Calculated properties

AlF<sub>3</sub> bulk phase [R-3c], etch reaction AlF3(s) + C2H6(g) → AlF2(C2H5)(g) + HF(g)
functional: r2SCAN+rVV10
ΔE<sub>rxn</sub> per atom removed (overall reaction): 5.30 eV

fluorinated (-111)-oriented slab of monoclinic HfO<sub>2</sub> with 18.3 × 10¹⁴ fluorine atoms per cm², reaction Hf* + 4 F* + CH4(g) → Hf vacancy + HfF3(CH3)(g) + HF(g) at a top Hf atom (originally bonded to already come out onto the surface, 6.3 Å from its site, and has 6 F), in a rebuilt form of the surface, 1.31 nm² cell
functional: rev-vdW-DF2//r2SCAN+rVV10
remark: r2SCAN+rVV10 missed its lab check on which materials etch; the surface has many rebuilt forms, and lower ones may exist; the surface is metastable, as it has a lower form
ΔE<sub>rxn</sub> per atom removed (overall reaction): 4.45 eV

(10-14) NiCl<sub>2</sub>, reaction Ni* + 2 Cl* + N2H4(g) → Ni vacancy + NiCl2(N2H4)(g) at a top Ni atom (originally bonded to 5 Cl), 1.44 nm² cell
functional: r2SCAN+rVV10
remark: not checked against measurements
ΔE<sub>rxn</sub> per atom removed (overall reaction): 2.01 eV

(010) YF<sub>3</sub>, reaction Y* + 3 F* + Si(CH3)3(OCH3)(g) → Y vacancy + YF2(OCH3)(g) + SiF(CH3)3(g) at a top Y atom (originally bonded to 8 F), 1.66 nm² cell
functional: HSE06-D3(BJ)//r2SCAN+rVV10
remark: r2SCAN+rVV10 missed its lab check on which materials etch
ΔE<sub>rxn</sub> per atom removed (overall reaction): 5.98 eV

(0001) LaF<sub>3</sub>, reaction La* + 3 F* + CH3CN(g) → La vacancy + LaF3(CH3CN)(g) at a top La atom (originally bonded to 9 F), 1.33 nm² cell
functional: ωB97M-V//r2SCAN+rVV10
remark: not checked against measurements
ΔE<sub>rxn</sub> per atom removed (overall reaction): 5.58 eV

(01-12) InF<sub>3</sub>, reaction In* + 3 F* + HCl(g) → In vacancy + InF2Cl(g) + HF(g) at a top In atom (originally bonded to 6 F), 1.17 nm² cell
functional: r2SCAN+rVV10
remark: this method missed its lab check on which materials etch
ΔE<sub>rxn</sub> per atom removed (overall reaction): 4.43 eV

GaF<sub>3</sub>(01-12) plus one GaF<sub>3</sub> unit, reaction Ga* + 3 F* + Hhfac(g) → GaF2(hfac)(g) + HF(g) at the added Ga atom (originally bonded to 6 F), 2.01 nm² cell
functional: HSE06-D3(BJ)//r2SCAN+rVV10
remark: r2SCAN+rVV10 missed its lab check on which materials etch
ΔE<sub>rxn</sub> per atom removed (overall reaction): 1.67 eV

ScF<sub>3</sub> bulk phase [Pm-3m], etch reaction ScF3(s) + 3 HCOOH(g) → Sc(HCOO)3(g) + 3 HF(g)
functional: HSE06-D3(BJ)//r2SCAN+rVV10
remark: only r2SCAN+rVV10 has a lab check's verdict
ΔE<sub>rxn</sub> per atom removed (overall reaction): 3.33 eV

bare (111) facet of bixbyite-structured Y<sub>2</sub>O<sub>3</sub>, reaction Y* + 3 HCl(g) + pyridine(g) → Y vacancy holding 3 H + YCl3(py)(g) (py = pyridine) at a top Y atom (originally bonded to 5 O), 1.94 nm² cell
functional: rev-vdW-DF2//r2SCAN+rVV10
remark: not checked against measurements
ΔE<sub>rxn</sub> per atom removed (overall reaction): -1.68 eV

Co (bulk) [P63/mmc], etch reaction Co(s) + 3 PF3(g) → Co(PF3)3(g)
functional: RPBE//r2SCAN+rVV10
remark: only r2SCAN+rVV10 has a lab check's verdict
ΔE<sub>rxn</sub> per atom removed (overall reaction): 0.65 eV

fluorinated α-phase Al<sub>2</sub>O<sub>3</sub>(0001) with 10.2 F per square nanometre, reaction Al* + 3 F* + pyridine(g) → Al vacancy + AlF3(py)(g) (py = pyridine) at a top Al atom (originally bonded to 3 F and 3 O), in a rebuilt form of the surface, 1.37 nm² cell
functional: rev-vdW-DF2//r2SCAN+rVV10
remark: not checked against measurements; the starting site has a lower form; the surface has many rebuilt forms, and lower ones may exist
ΔE<sub>rxn</sub> per atom removed (overall reaction): 2.19 eV

SnO<sub>2</sub> bulk phase [P42/mnm], etch reaction SnO2(s) + 4 CH3COOH(g) → Sn(CH3COO)4(g) + 2 H2O(g)
functional: rev-vdW-DF2//r2SCAN+rVV10
remark: only r2SCAN+rVV10 has a lab check's verdict
ΔE<sub>rxn</sub> per atom removed (overall reaction): 0.07 eV

clean NiO(100) surface, reaction Ni* + 2 Hacac(g) → Ni vacancy holding 2 H + Ni(acac)2(g) at a top Ni atom (originally bonded to 5 O), 1.38 nm² cell
functional: RPBE//r2SCAN+rVV10
remark: r2SCAN+rVV10 missed its lab check on which materials etch; another spin state is close in energy
ΔE<sub>rxn</sub> per atom removed (overall reaction): -0.39 eV

(001) CuCl<sub>2</sub>, reaction Cu* + 2 Cl* + CH4(g) → Cu vacancy + CuCl(CH3)(g) + HCl(g) at a top Cu atom (originally bonded to 4 Cl), 1.67 nm² cell
functional: r2SCAN+rVV10
remark: this method missed its lab check on which materials etch; a lower magnetic state may exist
ΔE<sub>rxn</sub> per atom removed (overall reaction): 5.06 eV

bulk CoCl2 [R-3m], etch reaction CoCl2(s) + 2 Hhfac(g) → Co(hfac)2(g) + 2 HCl(g)
functional: RPBE//r2SCAN+rVV10
remark: only r2SCAN+rVV10 has a lab check's verdict; another spin state is close in energy
ΔE<sub>rxn</sub> per atom removed (overall reaction): 0.47 eV

fluorinated β-Ga<sub>2</sub>O<sub>3</sub>(010), θ(F) = 11.6 nm⁻², reaction Ga* + 3 F* + SiH4(g) → Ga vacancy + GaHF2(g) + SiH3F(g) at a top Ga atom (originally bonded to 3 F and 2 O), 1.37 nm² cell
functional: ωB97M-V//r2SCAN+rVV10
remark: r2SCAN+rVV10 missed its lab check on which materials etch; the surface is metastable, as it has a lower form
ΔE<sub>rxn</sub> per atom removed (overall reaction): 4.02 eV